First-principles data

DFT (r2SCAN) predicts that P trapped at a vacancy of N in TiN [Fm-3m] (P next to 6 Ti) has a ħω_min of the three P normal modes (frozen host) of 59 meV, a P LVM energy (middle of 3 modes, fixed host) of 59 meV and a highest P vibrational frequency ħω in the rigid-lattice approximation of 59 meV.
RPBE predicts that phosphorus diffusing interstitially in hexagonal Co [P63/mmc] (ferromagnetic, at the highest saddle for diffusion within the (001) plane, P next to 6 Co, host Co displaced off the lattice sites) has an energy ħω of the lower of the two P modes transverse to the diffusion path (frozen lattice) of 39 meV and a higher P vibrational frequency ħω normal to the jump path in a rigid host lattice of 71 meV.